Computed values

Calculations on a neutral Zn atom on Ga's site in clean GaAs(001)-c(4×4)β, strained by −3.0% in its plane (lateral cell area of 1.20 nm²) with rev-vdW-DF2//r²SCAN+rVV10 (remark: r2SCAN+rVV10 missed its lab check) yield a segregation energy from the ninth atomic layer to the third atomic layer (negative if favourable) of 0.08 eV, a segregation energy from the ninth atomic layer to the fifth atomic layer (negative if favourable) of 0.00 eV and a segregation energy from the ninth atomic layer to the seventh atomic layer (negative if favourable) of -0.02 eV.